Computed values

| Formula | Case | Method | Remark | Result |
|---|---|---|---|---|
| amorphous Zr53Ta47 oxide | - | r2SCAN+rVV10 | a learned potential made the glass | dens. 6.71 g/cc |
| a-InGaZnO$_4$ | O self-interstitial, arithmetic mean over sites, Fermi level at E$_V$, with respect to molecular O$_2$ | HSE06 hybrid DFT | this method failed its lab check; a learned potential made the glass | defect formation energy (q = +1) 0.11 eV; defect formation energy (q = 0) 1.16 eV; defect formation energy (q = -1) 3.23 eV; defect formation energy (q = -2) 4.63 eV |
| a-SiC$_{1.174}$ (2.598 g/cc) | - | r2SCAN+rVV10 | a learned potential made the glass; the glass is under strong stress | Cahill-Watson-Pohl minimum thermal conductivity at room temperature 1.6 W/(m·K); high-T Cahill-Watson-Pohl minimum thermal conductivity 2.4 W/(m·K); longitudinal sound velocity 9.99 km/s; transverse speed of sound 6.42 km/s |
| a-GeAsSe (atomic ratio Ge:As:Se = 41:21:38) | - | r2SCAN with HSE06's shift | a learned potential made the glass | optical constant n at 1550 nm 3.597 |